- amorphous indium zinc oxide with an atomic In:Zn ratio of 1:3, In atom (bonded to 5 O; 3.41 Å from the defect) at interstitial H (charge -1; as a hydroxyl; nearest metals Zn at 2.5 Å, Zn at 2.6 Å, Zn at 2.7 Å, Zn at 2.7 Å and Zn at 2.8 Å): HSE06 on r2SCAN geometries (remark: such values missed their lab check, which had only other elements; a learned potential made the glass; it may ionize in a larger cell; metals trap two of the electrons, and in HSE06 such forms are almost never as stable as charge +1; includes a lasting rearrangement of the glass) ¹¹⁵In C_Q 249 MHz